DFT results

| formula | space group | case | functional | remark | result |
|---|---|---|---|---|---|
| NbNi2Al | P4/mmm | - | AM05 | - | density of states within about 0.2 eV of the Fermi level 0.693 states/eV per atom; mean Fermi velocity 4.262 10⁵ m/s |
| MnFeB2 | Amm2 | - | HSE06 hybrid DFT | - | density of states within about 0.2 eV of the Fermi level 0.202 states/eV per atom; spin polarisation near the Fermi level -5.79 %; largest spin moment on one atom 3.082 μB |
| MnRhPtGa | F-43m | fixed MnRhPtAl cell | GGA-PBEsol | - | density of states within about 0.2 eV of the Fermi level 0.545 states/eV per atom; mean Fermi velocity 4.235 10⁵ m/s; spin polarisation near the Fermi level -17.32 %; largest spin moment on one atom 3.707 μB |
| Rh2AgGa3 | P4/mmm | - | SOGGA11 | doubtful: it relaxed to a cell whose proportions differ from the given one's by over 8% | density of states within about 0.2 eV of the Fermi level 0.405 states/eV per atom |
| α-Sn | Fd-3m | +2% biaxial strain in the (111) plane | DFT-LDA | - | density of states within about 0.2 eV of the Fermi level 0.107 states/eV per atom |
| A15 Mo3Si | Pm-3n | fixed Mo3Al cell | GGA-PBEsol | doubtful | density of states within about 0.2 eV of the Fermi level 0.435 states/eV per atom |
| Mg2ZrIn | P4/mmm | - | DFT-LDA | - | density of states within about 0.2 eV of the Fermi level 0.489 states/eV per atom; mean Fermi velocity 4.404 10⁵ m/s |
| TiTa2Mo | F-43m | fixed TiV2Mo cell | MS0 | - | density of states within about 0.2 eV of the Fermi level 1.161 states/eV per atom; mean Fermi velocity 5.592 10⁵ m/s |
| NiMgGe | P4/nmm | - | GGA-PBEsol | - | density of states within about 0.2 eV of the Fermi level 0.577 states/eV per atom; Drude plasma energy (mean over directions) 5.800 eV; Drude plasma energy (in the basal plane) 5.943 eV; Drude plasma energy (along c) 5.504 eV; resistivity times mean free path, ρλ (mean over directions) 8.977 10⁻¹⁶ Ω m²; resistivity times mean free path, ρλ (in the basal plane) 8.194 10⁻¹⁶ Ω m² |
| InPbTe | R-3m | - | TASK | - | density of states within about 0.2 eV of the Fermi level 0.142 states/eV per atom |
| Cr6O | P-31m | - | r2SCAN meta-GGA | - | density of states within about 0.2 eV of the Fermi level 0.970 states/eV per atom |
| Cu3AsS4 | P-43m | (111) in-plane biaxial strain of +3% | WC | - | density of states within about 0.2 eV of the Fermi level 0.414 states/eV per atom |